Calculated properties

1. unmodified Cu2O (111) surface, ordered monolayer of the carboxylic acid C9H18O2 (R-COOH → RCOO* + H*, R = octyl, H* on a surface anion), 4.84 molecules per nm², 3 per cell: optB88-vdW on rev-vdW-DF2 geometries (remark: this kind of calculation missed its lab check; such changes were mostly too negative; a non-stoichiometric surface may be more stable; not every molecule is bonded to the surface; protons moved, so the layer isn't quite the equation's product; includes a rearrangement of the surface) surface-dipole contribution to the work function change on coating (vacuum-level step, no band bending) -1.53 eV